First-principles data

crystal & symmetry & case & functional & remark & shear strain (engineering) at peak stress [%] \\
\hline
Ru & #194 & sheared along [$\bar{1}$2$\bar{1}$0] on (10$\bar{1}$1), cell otherwise free to relax & r²SCAN & not checked against measurements; in r2SCAN an instability sets in before the peak & 18.8 \\
InAs & F-43m & in shear on (001) along [110], other stresses relaxed & RPBE & not checked against measurements & 30 \\
SnO$_{2}$ & #136 & rutile structure, shear on the (001) plane in the [010] direction, remaining stresses relaxed to zero & r²SCAN & not checked against measurements & 35 \\
Si$_{2}$N$_{2}$O & #36 & sinoite, c < b < a, (001) plane sheared along [110], other stress components allowed to relax & PBEsol & not checked against measurements; the crystal gives way abruptly & 28 \\
TaC & #225 & sheared along [11$\bar{2}$] on (111), cell otherwise free to relax & PBEsol & not checked against measurements; in r2SCAN an instability sets in before the peak & 49 \\
Rh2Si & Pnma & Co2Si-type structure, axes b < a < c, in shear on (010) along [100], other stresses relaxed & RPBE & not checked against measurements & 14 \\
BN & #194 & layered hexagonal structure, (10$\bar{1}$0)[$\bar{1}$2$\bar{1}$0] shear, other stresses relaxed & optB88-vdW & not checked against measurements; in r2SCAN+rVV10 an instability sets in before the peak & 38.5 \\
AlAs & #216 & sheared along [1$\bar{1}$0] on (110), cell otherwise free to relax & r²SCAN & not checked against measurements; another distortion may set in much earlier & 49 \\
Fe & #229 & sheared along [11$\bar{1}$] on (123), cell otherwise free to relax & r²SCAN & not checked against measurements; functionals differ widely for this metal & 17.5 \\
Pt & #225 & sheared along [1$\bar{1}$0] on (110), cell otherwise free to relax & RPBE & not checked against measurements; sensitive to the electronic smearing; in r2SCAN an instability sets in before the peak & 21 \\
Cu6Sn5 & C2/c & η′-phase structure, axes b < c < a, β = 98°, in shear on (110) along [-110], other stresses relaxed & RPBE & not checked against measurements; earlier instabilities weren't tested & 19.2 \\
WC & P-6m2 & WC-type structure, in shear on (11-22) along [-1-123], other stresses relaxed & PBEsol & not checked against measurements & 28 \\